Computed values

| Crystal | Space group | System | Method | Remark | Result |
|---|---|---|---|---|---|
| Rb$_{2}$HgTe$_{2}$ | Ibam | - | r2SCAN+rVV10 | - | quadrupole coupling size (Hg) 25.7 MHz; highest NQR line (Hg) 13.3 MHz |
| Ca$_{2}$HfO$_{4}$ | Pbam | calcium-on-hafnium antisite defect (Ca$_{\mathrm{Hf}}$), in the growth that favours it most | r2SCAN with HSE06 band edges | further charges may be stable | formation energy with Fermi level in mid gap -0.17 eV |
| Fe$_{3}$Al$_{2}$Si | P$\bar{3}$m1 | - | r2SCAN | - | lowest plasmon 21.23 eV |
| rhombohedral perovskite LaAlO$_{3}$ | - | pair made of hydrogen in an interstitial position and nitrogen on the oxygen site (H$_{\mathrm{i}}$–N$_{\mathrm{O}}$) | HSE06 | the host may rearrange around N_O–H_i(+2) | transition level above valence band (+4/+2) 0.96 eV; transition level below conduction band (+4/+2) 4.50 eV; transition level above valence band (+2/0) 1.07 eV; transition level below conduction band (+2/0) 4.39 eV |
| Fe14NiIr | Cmmm | - | r2SCAN | - | field gradient Vzz (Ir) 13.6 ×10²¹ V/m²; field gradient's asymmetry (Ir) 0.22 |
| YVO$_{4}$ | Cmcm | molybdenum on the vanadium site (Mo$_{\mathrm{V}}$), in the growth that favours it most | r2SCAN with HSE06 band edges | further charges may be stable | formation energy with Fermi level in mid gap -0.48 eV |
| CaPdAu$_{2}$ | P4/mmm | 197Au Mössbauer effect | r2SCAN | - | quadrupole splitting (Au) -1.74 mm/s; field gradient Vzz (Au) -16.2 ×10²¹ V/m²; field gradient's asymmetry (Au) 0.27 |
| Li$_{2}$CrVSe$_{4}$ | P2/m | - | r2SCAN + SOC | - | orbital moments (spins along [0.39 0 1], Cr) 0.005 μB; orbital moments (spins along b, Cr) 0.000 μB |
| VRuIr2 | P4/mmm | - | r2SCAN | - | field gradient Vzz (Ru) -0.48 ×10²¹ V/m² |
| Ba$_{2}$NiGa | R3m | - | r2SCAN+rVV10 | - | field gradient Vzz (Ni) 3.85 ×10²¹ V/m²; field gradient's asymmetry (Ni) 0.35; quadrupole coupling size (Ni) 15.1 MHz; highest NQR line (Ni) 7.70 MHz; field gradient Vzz (Ga) 6.28 ×10²¹ V/m²; field gradient's asymmetry (Ga) 0.35 |
| beta-Ga$_{2}$O$_{3}$ | - | bromine on the oxygen site (Br$_{\mathrm{O}}$), site 4i at 0.16 0 0.61, in the growth that favours it most | r2SCAN with HSE06 band edges | further charges may be stable | formation energy with Fermi level at valence band top (charge +1) -1.04 eV |
| CuHg2AlSe4 | I-4 | Cu on Hg's site, site 2b at 0 0 0.5 | DD-RSH-CAM | - | transition level above valence band (0/-1) 0.71 eV; transition level below conduction band (0/-1) 0.51 eV |
| V$_{2}$CoPt$_{8}$ | C2/m | - | r2SCAN | - | quadrupole coupling size (Co) 41.1 MHz |
| BiNi$_{2}$FeO$_{6}$ | R3 | - | r2SCAN | - | Curie Weiss temperature -201 K |
| Ba$_{5}$RhAu | C2/c | - | r2SCAN | - | field gradient Vzz (Au) -29.6 ×10²¹ V/m²; field gradient's asymmetry (Au) 0.24; quadrupole coupling size (Au) 391 MHz; highest NQR line (Au) 197 MHz |
| Fe4GaAl3 | Pmmm | - | r2SCAN + SOC | - | magnetic anisotropy constant 0.019 MJ/m³; magnetic anisotropy energy 0.0030 meV per magnetic atom |
| TiAuGa$_{2}$ | Cmcm | 197Au Mössbauer effect | r2SCAN | - | quadrupole splitting (Au) -1.35 mm/s; field gradient Vzz (Au) -12.5 ×10²¹ V/m²; field gradient's asymmetry (Au) 0.29 |
| LaPtGa$_{2}$Ge | I4mm | - | r2SCAN | - | field gradient Vzz (Pt) -3.61 ×10²¹ V/m²; field gradient's asymmetry (Pt) 0.00 |
| wurtz-stannite Li$_{2}$CdGeO$_{4}$ | - | - | r2SCAN | - | thermal expansion at 300 K (a) 4.4 ppm/K; thermal expansion at 300 K (b) 16.3 ppm/K; thermal expansion at 300 K (c) 8.8 ppm/K |
| Co$_{2}$PdPtSi$_{2}$ | P4mm | - | r2SCAN | - | elastic constant (C33) 325 GPa; elastic constant (C66) 110 GPa |
| Y$_{2}$Mg$_{3}$Au$_{2}$ | C2/m | 197Au Mössbauer effect | r2SCAN | - | quadrupole splitting (Au) -1.41 mm/s; field gradient Vzz (Au) -12.9 ×10²¹ V/m²; field gradient's asymmetry (Au) 0.46 |
| BaCuSF | P4/nmm | manganese on the copper site (Mn$_{\mathrm{Cu}}$), in the growth that favours it most | r2SCAN with HSE06 band edges | - | formation energy with Fermi level at valence band top (charge +1) -0.30 eV |
| laitakarite (Bi$_{4}$Se$_{3}$) | - | valence-band holes | r2SCAN + SOC | The undoped crystal's own electrons and holes change the coefficient by 10 μV/K or more up to 10²⁰ per cm³ at 300 K, up to 10²⁰ at 600 K and up to 10²¹ at 900 K, and the second set's often at heavier doping and lower temperature too. Those values, of which some even have their sign reversed, hang on the overlap, and on giving electrons and holes the same relaxation time. r2SCAN can close a real gap. HSE06 gives these bands no gap | highest power factor over relaxation time (300 K) 4.4 ×10¹⁰ W/(m K² s) |
| TaCoP | Pnma | - | r2SCAN + SOC | - | orbital moments (spins along c, Ta) -0.020 μB; orbital moments (spins along b, Ta) -0.024 μB; orbital moments (spins along b, Co) 0.050 μB |
| Mn2ScO6 | P-31m | - | HSE06 | - | computed band gap 0.3 eV |
| YPdAu$_{2}$ | Pmmn | 197Au Mössbauer effect | r2SCAN | - | quadrupole splitting (Au) -0.97 mm/s; field gradient Vzz (Au) -9.13 ×10²¹ V/m²; field gradient's asymmetry (Au) 0.06 |
| W2Rh9Pt | P4/mmm | - | r2SCAN | - | field gradient Vzz (Pt) 3.46 ×10²¹ V/m²; field gradient's asymmetry (Pt) 0.00 |
| Ti$_{2}$O(PO$_{4}$)$_{2}$ | P$\bar{1}$ | - | r2SCAN | - | rms displacement at 298 K (Ti, a) 0.086 Å; rms displacement at 298 K (Ti, b) 0.085 Å; rms displacement at 298 K (Ti, c) 0.082 Å; rms displacement at 298 K (P, a) 0.078 Å; rms displacement at 298 K (P, b) 0.092 Å; rms displacement at 298 K (P, c) 0.077 Å |
| Hf3Mn2In3 | P-62m | - | r2SCAN + SOC | - | magnetic anisotropy constant 2.07 MJ/m³; magnetic anisotropy energy 1.0 meV per magnetic atom; magnetic anisotropy field 15 T; magnetic hardness parameter 4.52; bound on the energy product 25 kJ/m³ |
| CoRu$_{4}$Al$_{5}$ | P4/mmm | - | r2SCAN + SOC | - | magnetic anisotropy constant 0.061 MJ/m³; magnetic anisotropy energy 0.049 meV per magnetic atom |
| Ti$_{4}$Pt$_{2}$In$_{5}$ | P2/m | - | r2SCAN | - | field gradient Vzz (Pt) -18.0 ×10²¹ V/m²; field gradient's asymmetry (Pt) 0.70 |
| Y$_{11}$Co$_{4}$Al$_{9}$ | Cmmm | - | r2SCAN | - | mean spins by Hirshfeld partitioning (Co) 0.98 μB |